DFT results

| crystal | symmetry | observed | theory | formation energy per atom [eV per atom] |
|---|---|---|---|---|
| Sc5Se6S2 | P21 | - | r2SCAN+rVV10 | -1.87 |
| cesium lanthanum yttrium telluride CsLa2Y2Te5 | R-3m | - | r2SCAN+rVV10 | -1.72 |
| Th2Co2In | Cmmm | - | r²SCAN | -0.29 |
| Nb3BiNa11KO16 | Cm | - | r²SCAN | -2.18 |
| xenotime yttrium(III) phosphate | I41/amd | - | r²SCAN | -3.30 |
| Cd16AuGe8Si8P31 | P1 | - | r2SCANh | -0.22 |
| HfZr2 | Cmcm | - | r²SCAN | 0.01 |
| SiC | Aem2 | SiC (phase not stated): formation enthalpy = -65.3 kJ/mol (298 K, marked uncertain) | HSE06 | -0.23 |